{"formula": "amorphous SiO2 surface model (OH coverage = 4.1 nm⁻²)", "case": "band of the rock of CH3 bonded to C (2 modes per cell) at the reacting site after the step O-H* + SiMe3(NEt2) → O-SiMe2(NEt2)* + CH4, in-plane cell area of 1.5 nm²", "xc": "r2SCAN+rVV10", "remark": "not checked against measurements; one small patch, and a learned potential made the glass; the product may have lower forms", "IR intensity per cell with the field normal to the surface [km/mol]": 15}